Computed values

According to PBEsol, the (100) surface of Pb5S3SeTe (space group Imm2) (6.4 Å film) has a work function of 4.3 eV.